DFT results

Formula & Symmetry & System & Functional & Remark & Surface energy [J/m2] \\
\hline
(010) Hg$_3$STe$_2$ surface & Cmc2$_1$ & 11.5-Å-thick slab & r2SCAN & - & 0.14 \\
(010) ZnVO$_3$ surface & Cmcm & 10.2-Å-thick slab & PET-OMat-S (machine-learned potential) & - & 0.68 \\
(100) Y$_4$Al$_2$O surface & I4/mmm & 4.5-Å-thick slab & LDA & doubtful: it includes the strain energy of another functional's geometry & 1.22 \\
(100) CoPSe surface & P2$_1$/c & 16.6-Å-thick slab & BEEF-vdW & doubtful: it includes the strain energy of another functional's geometry & 0.56 \\
ZrW2MoN2 & P4mm & (110) surface, 6.4 Å film & HSE06 & doubtful: it includes the strain energy of another functional's geometry & 2.07 \\
(11$\bar{2}$0) CsSnBi surface & P6$_3$mc & 9.2-Å-thick slab & HSEsol & doubtful: it includes the strain energy of another functional's geometry & 0.37 \\
(110) LaZrPd$_2$ surface & P4/mmm & 4.7-Å-thick slab & PET-OMat-S (machine-learned potential) & - & 0.78 \\
(001) TiNiAs surface & Pnma & 10.6-Å-thick slab & PBEsol & - & 2.11 \\
AgAl6 & R-3m & (11-20) surface, 4.3 Å film & HSE06 & doubtful: it includes the strain energy of another functional's geometry & 1.00 \\
(10$\bar{1}$0) MoBiF$_6$ surface & R$\bar{3}$ & 4.9-Å-thick slab & HSE06 & doubtful: it includes the strain energy of another functional's geometry & 0.27 \\
(110) L10 CoNi surface & - & 6.9-Å-thick slab & LDA & doubtful: it includes the strain energy of another functional's geometry & 3.00 \\
Fr4HfTe4 & I-42m & (110) surface, 21.9 Å film & PBEsol & - & 0.18 \\
(001) WIr$_8$ surface & I4/mmm & 7.7-Å-thick slab & r2SCAN & - & 3.42 \\
(10$\bar{1}$1) MgZr$_2$ surface & C2/m & 10.9-Å-thick slab & HSE06 & doubtful: it includes the strain energy of another functional's geometry & 1.53 \\
(010) Mn$_2$HfWO$_8$ surface & Cmmm & 10.5-Å-thick slab & PET-OMat-S (machine-learned potential) & not the ground state & 0.26 \\
HfZr2SiC4 & P3m1 & (11-20) surface, 6.9 Å film & r2SCAN & - & 1.58 \\
Ba2AuCu & Amm2 & (110) surface, 9.7 Å film & HSE06 & doubtful: it includes the strain energy of another functional's geometry & 0.42 \\
(101) LuAu$_4$ surface & I4/m & 10.5-Å-thick slab & PET-MAD-S 1.6 (machine-learned potential) & - & 1.28 \\
Ca2Ni2Ge & C2/c & (100) surface, 8.9 Å film & r2SCAN & - & 0.97 \\
(101) Sr$_4$SnP surface & P4/mmm & 4.4-Å-thick slab & HSE06 & doubtful: it includes the strain energy of another functional's geometry & 0.40 \\
(110) HfNbN$_2$ surface & Pbcm & 8.0-Å-thick slab & PBEsol & - & 2.68 \\
(11$\bar{2}$0) MgPbSnSe$_3$ surface & P3m1 & 4.1-Å-thick slab & r2SCAN & - & 0.16 \\
(110) V$_5$CoPt$_4$ surface & P4/mmm & 5.6-Å-thick slab & r2SCAN & - & 2.78 \\
(100) WTiSiGe$_3$ surface & C2 & 8.4-Å-thick slab & HSE06 & doubtful: it includes the strain energy of another functional's geometry & 1.53 \\
(11$\bar{2}$0) Mg$_4$ZnSe$_5$ surface & R3m & 8.3-Å-thick slab & PBEsol & - & 0.46 \\
(100) Ta$_3$As surface & I$\bar{4}$ & 12.9-Å-thick slab & r2SCAN+SOC & doubtful: it includes the strain energy of another functional's geometry & 2.44 \\
(10$\bar{1}$0) Y$_6$GaSb$_2$ surface & P$\bar{6}$2m & 21.2-Å-thick slab & SG4 & doubtful: it includes the strain energy of another functional's geometry & 0.97 \\
Mn2AlSi & P4/mmm & (110) surface, 4.1 Å film & PBEsol & - & 1.86 \\
CeS2 & P4/nmm & (100) surface, 16.0 Å film & r2SCAN+SOC & doubtful: it includes the strain energy of another functional's geometry & 0.28 \\
Nb3WCN3 & P3m1 & (11-20) surface, 4.4 Å film & HSE06 & doubtful: it includes the strain energy of another functional's geometry & 3.50 \\
CrPd2Au6 & C2/m & (010) surface, 6.0 Å film & PBEsol & not the ground state & 1.50 \\
(001) Cs$_2$HgF$_4$ surface & I4/mmm & 21.4-Å-thick slab & HSE06 & - & 0.13 \\